DFT results

Q: What does PBEsol give for ordered Sc$_{0.5}$Al$_{0.5}$N in P4/mmm?
A: The computed band gap is 0.57 eV.

Measurements on LaIrP (I41md) find a band gap of 0 eV (a metal, no gap).
Q: What does PBEsol give for LaIrP in P63/mmc?
A: The computed band gap is 0.00 eV.

Experiment gives unstrained TeO2 (P41212) an optical gap of 3.5 eV.
Task: estimate the PBEsol+D3 result for γ-TeO2 in P212121 (-3.6% uniaxial strain along [100], other dimensions held).
Answer: computed band gap 2.90 eV

Task: estimate the HSE06 result for BSi2As in I-42d (-1.5% biaxial strain in the (001) plane).
Answer: computed band gap 0.57 eV

Task: estimate the r²SCAN+D3(BJ) result for Sb$_{4}$Se$_{4}$TeS in P2/m (-1% biaxial strain in the (001) plane).
Answer: computed band gap 0.28 eV

Task: estimate the HSE06 result for In$_{2}$Ga$_{3}$BAs$_{6}$ in Pmm2.
Answer: computed band gap 0.72 eV

Task: estimate the HSE06 result for strontium hexafluorozirconate in Fm$\bar{3}$m.
Answer: computed band gap 9.35 eV

Task: estimate the HSE06 result for Ca$_{3}$Ga$_{3}$Si$_{2}$NbO$_{14}$ in P321.
Answer: computed band gap 5.34 eV

Q: What does TM give for CoPd$_{2}$Si$_{6}$ in P$\bar{3}$m1 (on the lattice of CoNi2Si6)?
A: The computed band gap is 0.00 eV.

Q: What does LDA give for Ga2NAs in P3m1 (+0.5% biaxial strain in the (0001) plane)?
A: The computed band gap is 0.00 eV.

Task: estimate the optB86b-vdW result for ordered SiS$_{0.5}$Te$_{1.5}$ in Cm.
Answer: computed band gap 0.66 eV

Q: What does HSE06 give for AgGa$_{2}$Ge in P4/mmm (on the lattice of MgGa2Ge)?
A: The computed band gap is 0.00 eV.